Simulation summary

Crystal & Space group & Method & Result \\
\hline
SrAm2Se4 & I-42d & r²SCAN+rVV10 & calculated band gap including spin-orbit coupling 0.00 eV \\
SrLa3Ru & Cmmm & r²SCAN & n(La 5d) per atom summed over filled states 2.2; occupied La 5d band center relative to the Fermi level -1.53 eV; n(La 4f) per atom summed over filled states 0.2; occupied La 4f band center relative to the Fermi level -1.68 eV; n(Ru 4d) per atom summed over filled states 7.4; occupied Ru 4d band center relative to the Fermi level -2.46 eV \\
WCr7 & R-3m & r²SCAN & ⟨V_Bader⟩(W) 18.3 Å³; ⟨V_Bader⟩(Cr) 12.6 Å³ \\
Zr3Ni12Ga & P4/mmm & r²SCAN & ħω_p 2.00 eV; root-mean-square Fermi velocity 2.16 ×10⁵ m/s; λ × ρ_0 37.5 ×10⁻¹⁶ Ω m²; lowest free-carrier plasma energy 1.53 eV; ħω_p (max) 2.20 eV; figure of merit ρλ along the optimal transport axis 31.2 ×10⁻¹⁶ Ω m² \\